{"formula": "Nb3Zr2W3", "sg": "Immm", "case": "on the lattice of Nb3V2W3", "xc": "HISS", "calculated band gap [eV]": 0.00}